At the DFT-r2SCAN level, MgCd4Se5 (I-4) shows an electron band mass of 0.13 mₑ.

According to DFT (LDA), ordered Ga0.5Al0.5N (P3m1) (12 GPa) has an electron band mass of 0.27 mₑ.

According to BEEF-vdW, GaCdAsS (R3m) has a volume of 25.2 Å^3/atom.

According to DFT-r2SCAN, Pt5Ta (Cmmm) (8 GPa) has a computed bandgap of 0.00 eV.